Simulation summary

Formula	Space group	Case	measured	Theory	Result
Mo3RuCo2Si3	P3m1	Ga substituting for Si (next to 3 Co, 3 Mo, 1 Ru and 3 Si), 1 in 12	-	DFT-r2SCAN	lattice constant a 3.953 Å; lattice constant c 9.905 Å; mean distance from the doped site to its 10 nearest neighbours 2.663 Å; change in volume per atom 0.497 %
Mn2CoAl	F-43m	Zn substituting for Mn (next to 4 Co and 4 Mn), 1 in 16	-	DFT-r2SCAN	lattice constant a 5.893 Å; mean distance from the doped site to its 8 nearest neighbours 2.499 Å; change in volume per atom -0.702 %
EuPt4In	F-43m, No. 216	Sr on the Eu site, site fraction 1/4	-	DFT-PBEsol	lattice constant a 7.591 Å; mean distance from the doped site to its 16 nearest neighbours 3.199 Å; change in volume per atom 0.475 %
NaLiS	P4/nmm, No. 129	-	a = 4.026, c = 6.495 Å (anti-PbFCl)	DFT-r2SCAN	lattice constant a 4.011 Å; lattice constant c 6.495 Å
BaMg5Pt2	Immm, No. 71	-	-	DFT-r2SCAN	lattice constant a 4.367 Å; lattice constant b 8.147 Å; lattice constant c 10.61 Å; density 5.713 g/cm³; mean distance to the nearest neighbour 2.775 Å; shortest distance between two atoms 2.589 Å
Hf2SnS2Se4	P3m1	P substituting for Se (site 2 of 4), 1 in 16	-	r²SCAN+D3(BJ)	lattice constant a 3.726 Å; lattice constant c 18.18 Å; mean distance from the doped site to its 3 nearest neighbours 2.539 Å; change in volume per atom -1.143 %
SrAg4Zn	P-6m2, No. 187	-	-	DFT-r2SCAN	lattice constant a 5.759 Å; lattice constant c 4.400 Å
Pd3Cu3In2	Pmmm, No. 47	Cd on the Pd site (site 2 of 3), site fraction 1/12	-	DFT-r2SCAN	lattice constant a 3.997 Å; lattice constant b 3.956 Å; lattice constant c 7.665 Å; mean distance from the doped site to its 12 nearest neighbours 2.834 Å; change in volume per atom 1.524 %
MnNi2Al3	P4/mmm, No. 123	Tl on the Al site (13-fold site), site fraction 1/12	-	DFT-r2SCAN	lattice constant a 2.845 Å; lattice constant c 9.541 Å; mean distance from the doped site to its 13 nearest neighbours 2.777 Å; change in volume per atom 3.674 %
BaAg6P2	P4/mmm, No. 123	K on the Ba site, site fraction 1/4	-	DFT-r2SCAN	lattice constant a 4.380 Å; lattice constant c 9.110 Å; mean distance from the doped site to its 16 nearest neighbours 3.374 Å; change in volume per atom -4.085 %
Ga5Al3As4Sb4	Cm, No. 8	-	-	DFT-r2SCAN	lattice constant a 27.38 Å; lattice constant b 4.182 Å; lattice constant c 7.247 Å
Ba4Mg3Zn	P4/mmm, No. 123	Ga on the Zn site, site fraction 1/4	-	DFT-r2SCAN	lattice constant a 4.228 Å; lattice constant c 17.77 Å; mean distance from the doped site to its 8 nearest neighbours 3.544 Å; change in volume per atom 0.015 %